Within DFT (PBEsol), a (110)-oriented surface of full-Heusler TiMn<sub>2</sub>Ge (Fm-3m, No. 225) (4.1 Å slab) (remark: doubtful) is found to have a mean nearest-neighbour (NN) spacing of 2.390 Å, a film thickness measured between the outermost atomic centers of 2.395 Å and a smallest interatomic separation of 2.368 Å.

Within SCAN+rVV10, a (010)-oriented surface of Ag<sub>2</sub>HgSiS<sub>3</sub>Se (Cm, No. 8) (3.9 Å slab) is found to have an EA of 5.03 eV.

Within r²SCAN+D3(BJ), a sheet of MoReS3Te (Pm) (1 layer) is found to have an energy of cleavage of 0.49 J/m².

Within DFT (PBEsol), BaAu<sub>6</sub>Ge (R-3m, No. 166) is found to have an average volume per atom of 22.1 A^3/atom.

Within DFT (PBEsol), a Li-on-Cu substitution (4-fold site) in Cu<sub>5</sub>ZnO<sub>8</sub> (I-4m2, No. 119) (substitution level 1/10) is found to have a density of states N(E) averaged over approximately E<sub>F</sub> ± 0.4 eV of 0.644 states/eV per atom, a near-E<sub>F</sub> spin polarization of 25.40 %, a total magnetization of the cell of 12.07 μB and a largest local magnetic moment (spin contribution) of 0.718 μB.

A (100)-oriented surface of Y<sub>4</sub>SiSe<sub>3</sub> (I4/mmm, No. 139) (14.3 Å slab) was studied in r²SCAN+SOC (remark: doubtful: it includes the strain energy of another functional's geometry), where its E<sub>surf</sub> equals 0.67 J/m².

A (001)-oriented surface of TiTaO<sub>4</sub> (P2<sub>1</sub>/c, No. 14) (10.1 Å slab) was studied in r²SCAN+rVV10, where its largest local magnetic moment (spin contribution) equals 0.682 μB.

Within DFT (PBEsol), SrPb5Te6 (P-31m) is found to have a B<sub>0</sub> of 41 GPa.

Within hybrid DFT (HSE06), Ni substituting for Cr (next to 8 Cr) in V3Cr5 (Im-3m) (1 in 20) is found to have a density of states N(E) averaged over approximately E<sub>F</sub> ± 0.4 eV of 0.555 states/eV per atom.

orthorhombic Ca2AgN (Cmcm) was studied in DFT (PBEsol), where its lattice parameter along the a axis equals 3.529 Å, its b-axis lattice constant equals 18.24 Å, its c-axis length equals 4.876 Å, its density equals 4.276 g/cm³, its mean nearest-neighbour (NN) spacing equals 2.485 Å and its smallest interatomic separation equals 2.369 Å.

Within BEEF-vdW, a P-on-Cu substitution (4-fold site) in paramelaconite (Cu<sub>4</sub>O<sub>3</sub>) (substitution level 1/16) is found to have a density of states N(E) averaged over approximately E<sub>F</sub> ± 0.4 eV of 0.437 states/eV per atom, a near-E<sub>F</sub> spin polarization of 6.52 %, a total magnetization of the cell of 2.338 μB and a largest local magnetic moment (spin contribution) of 0.323 μB.

A Zn-on-Al substitution in HfAlC<sub>2</sub> (P4/mmm, No. 123) (substitution level 1/8) was studied in PBEsol+SOC, where its density of states N(E) averaged over approximately E<sub>F</sub> ± 0.4 eV equals 0.502 states/eV per atom.

Neutral antisite Au on the Ag sublattice (6-fold site) in Ag<sub>3</sub>AuS<sub>2</sub> (C2/c, No. 15) (24-atom cell, μ<sub>i</sub> = μ<sub>i</sub>(pure element)) was studied in DFT-LDA (remark: doubtful: it includes the strain energy of another functional's geometry), where its defect formation energy equals 0.14 eV.

CaYPt<sub>2</sub> (P4/mmm, No. 123) was studied in MS-PBEl (remark: doubtful: it includes the strain energy of another functional's geometry), where its formation energy equals -1.00 eV per atom.

Al substituting for Zn in ZnGa2O4 (Imma) (1 in 4) was studied in DFT (PBEsol), where its computed width of the largest electronic gap close to E<sub>F</sub> equals 1.184 eV and its computed energy gap between occupied and unoccupied states equals 0.000 eV.

Neutral antisite Sb on the In sublattice in Ni<sub>6</sub>In<sub>2</sub>SnSb (P-6m2, No. 187) (30-atom cell, μ<sub>i</sub> = μ<sub>i</sub>(pure element)) was studied in DFT (r2SCAN), where its defect formation energy equals -0.51 eV.

Within DFT (PBEsol), As substituting for O (next to 4 Ba and 2 Sr) in Ba4SrO5 (I4/m) (1 in 20) is found to have a total magnetization of the cell of 0.995 μB and a largest local magnetic moment (spin contribution) of 0.306 μB.

Within r²SCAN+SOC, a sheet of Hf3S4Te2 (C2/m) (1 layer) is found to have a work function of 4.97 eV.

V2Pt3Pd (Cmmm) was studied in MACE-MPA-0 (machine-learned potential), where its VRH shear modulus G equals 106.2 GPa, its Young's modulus (Voigt–Reuss–Hill average) equals 275.3 GPa, its Poisson's ratio (Voigt–Reuss–Hill average) equals 0.296, its polycrystalline P-wave velocity equals 4.952 km s⁻¹, its transverse sound velocity v<sub>t</sub> of the polycrystalline aggregate equals 2.668 km s⁻¹ and its θ<sub>D</sub>^el equals 361.9 K.

Y<sub>2</sub>SnS (I4<sub>1</sub>/amd, No. 141) was studied in DFT-LDA, where its density of states N(E) averaged over approximately E<sub>F</sub> ± 0.4 eV equals 0.300 states/eV per atom.

Experimentally, V2O3 (R-3c) has an ordered moment of 1.2 μB (for V). Within hybrid DFT (HSE06), karelianite (V<sub>2</sub>O<sub>3</sub>) is found to have a largest local magnetic moment (spin contribution) of 1.896 μB.

A Sc-on-Zr substitution in β-ZrMo<sub>2</sub>O<sub>8</sub> (substitution level 1/4) was studied in EV93, where its total magnetization of the cell equals 0.996 μB and its largest local magnetic moment (spin contribution) equals 0.110 μB.

A (100)-oriented surface of Fr<sub>2</sub>WOCl<sub>5</sub> (I4mm, No. 107) (3.6 Å slab) was studied in DFT (PBEsol), where its work function equals 4.09 eV.

A (110)-oriented surface of MoPt<sub>2</sub>Ag (P4/mmm, No. 123) (3.9 Å slab) was studied in DFT (PBEsol), where its computed electronic band gap equals 0.00 eV.